Q: What does HSE06 ΔSCF on r2SCAN+rVV10 geometries give for a C atom (in C2H3Cl2HfO2; bonded to 3 H and C) of the adsorbed product of the step O-HfCl3* + AcOH → O-HfCl2(OAc)* + HCl (earlier: HfCl4 binds at O-H and loses Cl as HCl) on α-cristobalite SiO2(101) with 4.9 Q³ silanols/nm² (θ = 0.61 nm⁻²) (remark: its lab check passed, but had no case like this; the product may have lower forms)?
A: The binding energy Eb of the carbon 1s level with respect to the vacuum level of the surface without adsorbates (calibrated to one measured line) is 291.38 eV.

Task: estimate the r2SCAN ΔSCF on r2SCAN+rVV10 geometries result for a C atom (bonded to 3 H and Pt; one of 3 alike) of intact adsorbed Pt(MeCp)Me3 on a-Al2O3 (7.2 F/nm²) (θ = 0.90 nm⁻²) (remark: its lab check passed, but had no case like this; one small patch, and a learned potential made the glass; the surface is metastable, as it has a lower form).
Answer: binding energy Eb of the carbon 1s level with respect to the vacuum level of the surface without adsorbates (calibrated to one measured line) 290.03 eV

Q: What does RPBE ΔSCF on r2SCAN+rVV10 geometries give for a C atom (bonded to 2 F and C, and to Al of the surface; one of 2 alike) of intact adsorbed hexafluorobutadiene on bare Al(111) (coverage 0.91 per nm²) (remark: its lab check passed, but had no case like this; at best metastable, as a reacted form is lower)?
A: The C 1s core-level binding energy relative to EF (calibrated against one experimental peak) is 287.58 eV.

Q: What does HSE06 ΔSCF on r2SCAN+rVV10 geometries give for a C atom (bonded to 3 H and C; one of 2 alike) of intact adsorbed acetone on pristine anatase TiO2(101) (θ = 0.86 nm⁻²)?
A: The binding energy Eb of the carbon 1s level with respect to the vacuum level of the surface without adsorbates (calibrated to one measured line) is 291.18 eV.

Q: What does r2SCAN ΔSCF on r2SCAN+rVV10 geometries give for a C atom (in CHO; bonded to H and O, and to O of the surface) of reacted CO (turned into CHO2 (with OH from the slab, on Ge)) on Ge(100)-(2×1), with one OH and one H on each dimer, and every OH on the same side of the row (coverage 0.78 per nm²) (remark: other products may be lower; less sure, as electrons probably drifted into a level that the hole pulls down)?
A: The binding energy Eb of the carbon 1s level with respect to the vacuum level of the surface without adsorbates (calibrated to one measured line) is 292.76 eV.

Task: estimate the PBEsol ΔSCF on r2SCAN+rVV10 geometries result for a C atom (in a molecule with no bond to the surface; bonded to 3 H and Si; one of 6 alike) of intact adsorbed SiMe3(NHSiMe3) on clean Ir(111) (θ = 0.98 nm⁻²) (remark: its lab check passed, but had no case like this; at best metastable, as a reacted form is lower; the hole is probably overscreened in this small cell).
Answer: C 1s core-level binding energy relative to EF (calibrated against one experimental peak) 283.79 eV

Q: What does PBEsol ΔSCF on r2SCAN+rVV10 geometries give for a C atom (in C5H7O2; bonded to 3 H and C; one of 2 alike) of reacted acetylacetone (enol) (split into C5H7O2 (on In) and H (on O)) on fluorinated (111) face of bixbyite-structured In2O3 carrying 3.4 bridging fluorine atoms per square nanometer (θ = 0.56 nm⁻²) (remark: its lab check passed, but had no case like this; other products may be lower)?
A: The binding energy Eb of the carbon 1s level with respect to the vacuum level of the surface without adsorbates (calibrated to one measured line) is 290.18 eV.

Task: estimate the r2SCAN ΔSCF on r2SCAN+rVV10 geometries result for a C atom (in C9H24HfN3; bonded to 3 H and C; one of 3 alike) of reacted Hf(NEtMe)4 (split into C9H24HfN3 (on Al and N) and C3H8N (on Al)) on bare AlN(10-10) surface (θ = 0.59 nm⁻²) (remark: its lab check passed, but had no case like this; other products may be lower).
Answer: binding energy Eb of the carbon 1s level with respect to the vacuum level of the surface without adsorbates (calibrated to one measured line) 290.15 eV

Q: What does HSE06 ΔSCF on r2SCAN+rVV10 geometries give for a C atom (in C9H21O3Ti; bonded to 3 H and C; one of 6 alike) of the adsorbed product of the step Ti(OiPr)4 → Ti(OiPr)3* + OiPr* on bare, unpassivated (-111) surface of the monoclinic polymorph of HfO2 (θ = 0.76 nm⁻²) (remark: its lab check passed, but had no case like this; the product may have lower forms)?
A: The binding energy Eb of the carbon 1s level with respect to the vacuum level of the surface without adsorbates (calibrated to one measured line) is 290.18 eV.

Task: estimate the r2SCAN ΔSCF on r2SCAN+rVV10 geometries result for a C atom (bonded to 2 C and N) of intact adsorbed aniline on amorphous Si3N4 with 4.3 F and 4.3 NH per nm² (coverage 0.86 per nm²) (remark: its lab check passed, but had no case like this; one small patch, and a learned potential made the glass; the surface is metastable, as it has a lower form).
Answer: binding energy Eb of the carbon 1s level with respect to the vacuum level of the surface without adsorbates (calibrated to one measured line) 291.25 eV

Task: estimate the PBEsol ΔSCF on r2SCAN+rVV10 geometries result for a C atom (in CO; bonded to O, and to Pt of the surface) of reacted Mo(CO)6 (split into C5MoO5 (on Pt) and CO (on Pt)) on clean Pt(111) (θ = 0.94 nm⁻²) (remark: its lab check passed, but had no case like this; other products may be lower).
Answer: C 1s core-level binding energy relative to EF (calibrated against one experimental peak) 286.63 eV

Q: What does r2SCAN ΔSCF on r2SCAN+rVV10 geometries give for a C atom (in C2H5; bonded to 3 H and C, and to Ta of the surface) of reacted EtSH (split into C2H5 (on Ta), S (on Ta) and H (on Ta)) on bare θ-TaN(0001), ending in Ta (θ = 1.12 nm⁻²) (remark: its lab check passed, but had no case like this; the surface is metastable, as it has a lower form; other products may be lower)?
A: The C 1s core-level binding energy relative to EF (calibrated against one experimental peak) is 284.78 eV.